| formula | symmetry | case | theory | remark | quadrupole coupling eQVzz/h of ⁹¹Zr [MHz] | net spin on the atom (in its Voronoi cell) [electrons] |
|---|---|---|---|---|---|---|
| monoclinic ZrO2 | P21/c | C_O–H_i pair, charge 0, spin 1/2, on the O site with 3 Zr at a mean 2.09 Å, about C1 symmetry, nucleus: Zr with 6 O at 2.04 to 2.29 Å and 1 C at 2.33 Å, 2.33 Å from the atom with the most spin | DD-PBE0 on HSE06 geometries | this charge is never the stable one | -23.5 | 0.046 |